Within r²SCAN, Na3Sc2TiS6 (C2/m) is found to have an E_above_hull of 13 meV per atom, an atomisation energy per atom of 4.67 eV/atom and a mass density of 2.81 g/cm3.
Within r²SCAN+rVV10, Lu2Cs3Cl9 (R-3c, No. 167) is found to have an energy offset between the first and second valence bands of 0.00 eV.
Within r²SCAN+rVV10 shifted to the HSE06 gap, CrTl3Sb2Se6 (C2/m, No. 12) is found to have a calculated offset of the absorption onset above the band gap of 0.36 eV, an absorption threshold for vertical transitions at α = 10 μm⁻¹ of 1.36 eV, a direct optical absorption coefficient α at λ = 589 nm of 32 per μm and a theoretical maximum power conversion efficiency of a 0.5 μm thick solar cell from direct absorption of 14.8 %.
Within r²SCAN+rVV10, Li2TlVSe4 (I-42m) is found to have a NN V–Se separation of 2.28 Å, a NN Li–Se separation of 2.62 Å and a NN Tl–Se separation of 3.29 Å.
Within r²SCAN, MnSr6N5 (P6_3/mcm, No. 193) is found to have a max. atomic-sphere spin moment ms of 1.72 μ_B.
Sm3CBr5 (P-1, No. 2) was studied in r²SCAN+rVV10, where its closest C–C contact distance equals 1.41 Å, its NN Sm–C separation equals 2.25 Å and its NN Sm–Br separation equals 2.82 Å.
MoNaRb2Cl6 (Fm-3m, No. 225) was studied in r²SCAN+U+rVV10, where its energy separation to the next valence band of the same spin equals 0.14 eV.
Within r²SCAN+rVV10, Zr2La2O5Te2 (I4/mmm, No. 139) is found to have a 5d orbital population per La atom (occupied states) of 1.6, a mean energy of the filled lanthanum 5d states measured from the valence band edge of -3.49 eV, a 4f orbital population per La atom (occupied states) of 0.2, a mean energy of the filled lanthanum 4f states measured from the valence band edge of -2.40 eV, a 4d orbital population per Zr atom (occupied states) of 1.8 and a mean energy of the filled zirconium 4d states measured from the valence band edge of -5.55 eV.